Computed values

compound, space group, functional, volume [Å³/atom]
ScLiO2, R-3m, PBEsol+U, 12.4